Computed values

Calculations on a (10-10)-oriented ZrNi2Si surface (space group P63/mmc) (3.4 Å film) with HSE yield an electron work function of 3.40 eV.

Calculations on the point defect V_{Mg} (q = 0) in Mg3Pd2Ag3 (space group P-62m) (24-atom cell, from the pure elements) with LDA (remark: doubtful: it includes the strain energy of another functional's geometry) yield a ΔE_f of 2.52 eV.

With MACE-MPA-0 (machine-learned potential), we obtain for B substituting for Si (site 2 of 5) in SnSi5C6 (space group Cm) (1 in 15) a substitution energy of 1.69 eV.

Calculations on a (100)-oriented Ca2ZnO3 surface (space group Immm) (9.7 Å film) with HSE yield an ionization potential (IP) of 4.72 eV.

Calculations on Co substituting for Ni (site 1 of 2) in BaNi4O8 (space group R-3m) (25% Co) with r²SCAN yield an electronic density of states near the Fermi level (within about 0.4 eV) of 0.398 states/eV per atom, a DOS spin polarization near E_F of 89.64 %, a net spin magnetic moment per cell of 1 Bohr magnetons and a largest local magnetic moment (spin contribution) of 0.369 Bohr magnetons.

With WC, we obtain for a (11-20)-oriented SrYZn2Ga2 surface (space group P-3m1) (8.9 Å film) an electron work function of 3.56 eV.

Calculations on the point defect Ga_{Ge} in Mg2GeO4 (space group Fd-3m) (1 in 8) with LDA yield a computed widest gap in the density of states around E_F of 3.333 eV and a computed energy gap between occupied and unoccupied states of 0.000 eV. Measurements on Mg2GeO4 (spinel, Fd-3m) find an optical gap of 5.1 eV (film, spectroscopic ellipsometry).

With HSE12s, we obtain for a (001)-oriented Zr2RhAu6 surface (space group C2/m) (12.5 Å film) (remark: doubtful: it includes the strain energy of another functional's geometry) a specific surface energy of 1.61 J/m2.

Calculations on Cd3SSeTe (space group P63mc) with r²SCAN yield a hole conductivity effective mass (directional harmonic mean) of 0.336 m₀.

Calculations on Sc4O (space group Cmce) with GGA-PBEsol (remark: without LO-TO splitting) yield a highest phonon wavenumber at q = 0 (without LO–TO splitting) of 382 cm^-1.

With HSE, we obtain for a (001)-oriented Ca2MgO3 surface (space group Immm) (4.9 Å film) an E_vac − E_CBM of 1.31 eV.

Calculations on a (100)-oriented TiNb2Si2 surface (space group P4/mbm) (10.0 Å film) with GGA-PBEsol yield a computed VBM–CBM gap of 0.00 eV.

Calculations on a neutral O vacancy (site 3 of 3) in Sr3IrO6 (space group P21/c) (40-atom cell) with r2SCAN+D3(BJ)-ATM (remark: not the ground state) yield a net spin magnetic moment per cell of 10 Bohr magnetons and a largest local magnetic moment (spin contribution) of 1.338 Bohr magnetons.

Calculations on the (100) surface of K2CuNbS4 (space group Fddd) (5.5 Å film) with HSE yield a computed minimum direct band gap of 1.339 eV.

Calculations on a (10-10)-oriented Nb2IrAl3 surface (space group P63/mmc) (4.5 Å film) with GGA-PBEsol (remark: doubtful) yield an electronic density of states near the Fermi level (within about 0.2 eV) of 1.083 states/eV per atom.

Calculations on Zr2TiGeO8 (space group C222) with HSE yield a computed widest gap in the density of states around E_F of 4.497 eV and a computed energy gap between occupied and unoccupied states of 4.497 eV.

With HSE, we obtain for Ru4NiAl5 (space group C2/m) a computed VBM–CBM gap of 0.00 eV.

With HSE, we obtain for LaRhGe (space group I41md) (remark: doubtful: it includes the strain energy of another functional's geometry) a formation energy of -1.03 eV per atom.

With HSE, we obtain for a (10-10)-oriented PdNi3 surface (space group R-3m) (3.7 Å film) an electronic density of states near the Fermi level (within about 0.2 eV) of 0.347 states/eV per atom, a DOS spin polarization near E_F of -27.87 % and a largest local magnetic moment (spin contribution) of 1.314 Bohr magnetons.

Calculations on the point defect B_{i} (q = 0) in Mn (space group Cmcm) (24-atom cell, from the pure elements) with r²SCAN yield a ΔE_f of 0.45 eV.

With GGA-PBEsol, we obtain for Ni2CuAl4 (space group C2/m) a unit-cell edge length a of 4.108 Å, a length of lattice vector b of 4.109 Å, a c-axis lattice parameter of 21.63 Å and an angle β between the conventional lattice vectors a and c of 95.19 °.

With r²SCAN, we obtain for Ga3AlP2Sb2 (space group P3m1) an electronic density of states near the Fermi level (within about 0.2 eV) of 0.024 states/eV per atom.

Calculations on D022 NbAl3 (space group I4/mmm) with PBEsol+DMFT yield a largest persistent d-electron local moment in the paramagnet of 0.088 Bohr magnetons, a largest instantaneous d-shell moment m_inst of 1.700 Bohr magnetons and a QP mass enhancement of 1.084.

Calculations on HfZr4Ag (space group P4/mmm) with optB88-vdW yield an electronic density of states near the Fermi level (within about 0.4 eV) of 1.116 states/eV per atom.